amorphous InGaZnO4 cooled from the melt at 270 K/ps, O atom (bonded to 3 In and 1 Zn; 2.47 Å from the defect) at an O vacancy (charge +2; the missing O was bonded to 3 In and 1 Ga; nearest metals In at 2.2 Å, In at 2.3 Å, Ga at 2.3 Å, In at 2.7 Å and In at 3.4 Å) | r2SCAN (remark: not checked against measurements; a learned potential made the glass; the structure isn't a minimum in HSE06; without the cell's charged background, about 0.2 eV higher per unit of positive charge; with the core hole its sign may differ) | initial-state O 1s core-level binding energy shift relative to the O average in the defect-free film 0.14 eV | O 1s BE shift (initial state only, same atom, defective minus pristine) 0.24 eV